When a C atom (bonded to 3 H and N) of intact adsorbed HNEtMe on Ir(111) surface with a 1/4 ML (2×2) oxygen overlayer in fcc hollow sites (surface coverage 0.98 nm⁻²) is calculated with RPBE ΔSCF on r2SCAN+rVV10 geometries (remark: its lab check passed, but had no case like this), the core-level C 1s binding energy (from the Fermi level, calibrated to one measured line) is 285.24 eV. When the reaction Ta(Cp)* → Ta* + (Cp)* on Si-terminated TaSi2(10-12) precovered with 15.7 Si per nm² (cell cross-section 1.53 nm^2) is calculated with harmonic transition-state theory on rev-vdW-DF2 (remark: this method missed its lab check on clean surfaces' barriers; the surface itself rearranges; the layer has a lower arrangement that the search missed; the layer is metastable; DFT didn't follow the whole path), the log10 of the forward rate constant in s⁻¹ (200 °C) is -23.3, the log10 of the forward rate constant in s⁻¹ (300 °C) is -16.9 and the log10 of the forward rate constant in s⁻¹ (400 °C) is -12.4. We ran PBEsol on cubic ruthenium monosilicide (RuSi) (space group Pm3̄m, cubic) (pure shear stress on the (110) plane in the [001] direction) (remark: past the first instability in r2SCAN) and found that its true shear stress (at 35% shear strain) is 17.0 GPa and its true shear stress (at 38.5% shear strain) is 16.8 GPa. We ran RPBE-D3//r2SCAN+rVV10 on hexafluorobutadiene adsorbed on fluorinated rutile SnO2(110), with 4.7 terminal F and 4.7 bridging F per nm² (undissociated, 0.78 molecules/nm²) (remark: not checked against measurements; the gap nearly closes, so it's sensitive to the cell and method; depends on the slab's thickness) and found that its adsorption energy (negative if bound) is -0.67 eV.